DFT results

| compound | space group | system | method | remark | result | measured |
|---|---|---|---|---|---|---|
| Cs2HfCl4Br2 | I4/mmm, no. 139 | - | DFT-PBEsol | doubtful | mean electron mass 1.61 electron masses | - |
| Sr2CaPbTe4 | P2/m, no. 10 | +0.5% strain applied along the [001] axis | BEEF-vdW | - | energy relative to the unstrained cell 0.122 meV/atom; uniaxial stress, positive in tension 0.216 GPa | - |
| CrGe2 | P6222, no. 180 | - | DFT-PBEsol | - | shear modulus (Hill average) 109.5 GPa; Young's modulus (Hill average) 268.1 GPa; elastic constant C11 292.0 GPa; elastic constant C12 73.56 GPa; elastic constant C13 99.29 GPa | - |
| Mg2YFe2 | I4/mmm, no. 139 | - | DFT-r2SCAN | - | net moment 0.82 μB per atom | - |
| Tl2CaF4 | I4/mmm, no. 139 | - | EV93 | - | mean electronic relative permittivity 2.964; long-wavelength refractive index (mean over directions) 1.722; birefringence (extraordinary less ordinary index) 0.036 | - |
| YCu2Si2 | I4/mmm, no. 139 | - | DFT-r2SCAN | - | lowest optical phonon at the zone centre (negative if imaginary) 119.7 cm⁻¹ | - |
| Hf4C3N | Cmmm | - | DFT-PBEsol | - | volume 12.0 Å³ per atom | - |
| Mg2Cd3S4Se | Imm2, no. 44 | (001)-plane biaxial strain: -0.75% | DFT-r2SCAN | - | volume 24.8 Å³ per atom | - |
| Li3AgCl4 | I-42m, no. 121 | - | DFT-r2SCAN | - | computed band gap 4.17 eV | - |
| SnSbAs2 | Cm | - | DFT-PBEsol | - | lowest optical phonon at the zone centre (negative if imaginary) 70.46 cm⁻¹; electron-phonon coupling constant λ 0.672; electrons' mean free path at 300 K 6.868 nm | - |
| TiS2 | P21/c | - | DFT-HSE06 | - | computed band gap 0.84 eV | TiS2 (1T, P-3m1): band gap 0.17 eV |
| CaMgO2 | Pmmn, no. 59 | (001)-plane biaxial strain: +1.6% | DFT-r2SCAN | - | volume 11.9 Å³ per atom | - |